Calculated properties

formula, symmetry, functional, remark, energy of mixing from NbWTe4 and TaWTe4 in the Pmn21 structure [meV/atom]
TaNbW2Te8, Pm, DFT (PBE), doubtful: it includes the strain energy of another functional's geometry, 0.061